formula  symmetry  case  functional  remark  result
cubic MoNiSi  No. 216  -  LDA  -  density of states within about 0.4 eV of the Fermi level 1.456 states/eV per atom; largest spin moment on one atom 0.000 μB
trigonal Ta2Nb3CN4  No. 156  Si replacing C, 1 in every 4 substituted  GGA-PBE  -  density of states within about 0.4 eV of the Fermi level 0.318 states/eV per atom
C14 ZrAl2  P63/mmc  In substituting for Al (site 1 of 2), 1 in 24  GGA-PBEsol  -  density of states within about 0.4 eV of the Fermi level 0.380 states/eV per atom
monoclinic TiW2NiGe8  No. 6  -  vdW-DF  -  density of states within about 0.4 eV of the Fermi level 0.389 states/eV per atom
hexagonal niobium diboride  -  neutral Nb vacancy, supercell of 24 atoms  GGA-PBEsol  -  density of states within about 0.4 eV of the Fermi level 0.246 states/eV per atom
trigonal ordered W0.5Mo0.5N  No. 156  S replacing N (site 3 of 4), 25% S doping, -1.6% biaxial strain in the (0001) plane  GGA-PBEsol  -  density of states within about 0.4 eV of the Fermi level 0.532 states/eV per atom
Nb  Im-3m  -  optB88-vdW  doubtful  density of states within about 0.4 eV of the Fermi level 1.412 states/eV per atom
hexagonal Be2YN2Br  No. 187  neutral Y vacancy, supercell of 24 atoms  TPSS  doubtful  density of states within about 0.4 eV of the Fermi level 0.375 states/eV per atom
hexagonal Ge3C  No. 186  neutral Ge-on-C antisite, supercell of 32 atoms  LDA  -  density of states within about 0.4 eV of the Fermi level 0.149 states/eV per atom
A15 Mo3Os  Pm-3n  Ru substituting for Os, 1 in 8  r2SCAN+rVV10  -  density of states within about 0.4 eV of the Fermi level 0.912 states/eV per atom
tetragonal RhCuAl2  No. 123  Fe replacing Rh, 25% Fe-doped  r²SCAN  -  density of states within about 0.4 eV of the Fermi level 0.320 states/eV per atom; spin polarisation near the Fermi level 0.08 %; net spin moment of the cell 0.727 μB; largest spin moment on one atom 1.283 μB
WPtS3Te  P3m1  neutral S-on-Pt antisite, 24-atom cell  LDA  -  density of states within about 0.4 eV of the Fermi level 0.384 states/eV per atom
hexagonal Mg7Ti  No. 187  -  BLYP  -  density of states within about 0.4 eV of the Fermi level 0.708 states/eV per atom; spin polarisation near the Fermi level 11.87 %; largest spin moment on one atom 1.324 μB
hexagonal MoCu2Rh  No. 187  Mn replacing Mo, 11.1% Mn-doped  GGA-PBE  -  density of states within about 0.4 eV of the Fermi level 0.841 states/eV per atom; spin polarisation near the Fermi level -0.12 %; net spin moment of the cell 2.756 μB; largest spin moment on one atom 2.590 μB
monoclinic ordered Zr0.5Ti0.5GeSi  No. 5  Al replacing Si (10-fold site), 8.33% Al-doped  LDA  -  density of states within about 0.4 eV of the Fermi level 0.372 states/eV per atom
hexagonal Au2AgSn  No. 187  Bi replacing Sn, 1 in every 8 substituted  GGA-PBE  -  density of states within about 0.4 eV of the Fermi level 0.446 states/eV per atom
rhombohedral Ni3Au3Sn2  No. 166  -  r²SCAN  -  density of states within about 0.4 eV of the Fermi level 0.455 states/eV per atom
trigonal Si3GeSn2  No. 156  neutral Sn-on-Ge antisite, supercell of 24 atoms  GGA-PBE  -  density of states within about 0.4 eV of the Fermi level 0.046 states/eV per atom
cubic BaHfAl4  No. 216  Zr replacing Hf, 1 in every 4 substituted  WC  -  density of states within about 0.4 eV of the Fermi level 0.614 states/eV per atom
hexagonal NbVN2  No. 187  -  GGA-PBE  -  density of states within about 0.4 eV of the Fermi level 0.181 states/eV per atom
Al  Fm-3m  Cd substituting for Al, 1 in 27  LDA  -  density of states within about 0.4 eV of the Fermi level 0.387 states/eV per atom
trigonal PbGe7  No. 156  neutral Ge interstitial, supercell of 32 atoms  GGA-PBE  -  density of states within about 0.4 eV of the Fermi level 0.197 states/eV per atom
monoclinic ordered Hf1.5Zr2.5CN3  No. 6  -  LDA  -  density of states within about 0.4 eV of the Fermi level 0.278 states/eV per atom
Sn2Si6C7Ge  P3m1  neutral C vacancy (site 7 of 7), 48-atom cell  AM05  -  density of states within about 0.4 eV of the Fermi level 0.189 states/eV per atom
orthorhombic CoNiB2  No. 38  -  GGA-PBEsol  -  density of states within about 0.4 eV of the Fermi level 0.473 states/eV per atom
Ni3Al4  C2/m  Pd substituting for Ni (next to 10 Al and 2 Ni), 16.7% Pd  GGA-PBE  -  density of states within about 0.4 eV of the Fermi level 0.257 states/eV per atom
trigonal NbMoCN  No. 156  -  r²SCAN  -  density of states within about 0.4 eV of the Fermi level 0.311 states/eV per atom
RuPtCoAl3  P4mm  Au substituting for Ru, 1 in 4  GGA-PBEsol  -  density of states within about 0.4 eV of the Fermi level 0.374 states/eV per atom; largest spin moment on one atom 0.617 μB
orthorhombic TaTi3Si4  No. 47  Zr replacing Ti (site 2 of 3), 16.7% Zr-doped  WC+SOC  -  density of states within about 0.4 eV of the Fermi level 0.582 states/eV per atom
PdNiGe2  Pmn21  -  GGA-PBE  -  density of states within about 0.4 eV of the Fermi level 0.334 states/eV per atom
cubic Si4Ge3C  No. 215  -  GFN1-xTB (tight binding)  -  density of states within about 0.4 eV of the Fermi level 0.167 states/eV per atom; shear modulus (Hill average) 46.54 GPa; Young's modulus (Hill average) 120.8 GPa; energy of mixing from SiGe and SiC in the F-43m structure 138.2 meV/atom; Poisson's ratio (Hill average) 0.298; Vickers hardness (empirical estimate) 7.027 GPa
tetragonal Ti2RuAl3  No. 119  Ge replacing Al (next to 6 Al and 6 Ti), 16.7% Ge-doped  revPBE  -  density of states within about 0.4 eV of the Fermi level 0.558 states/eV per atom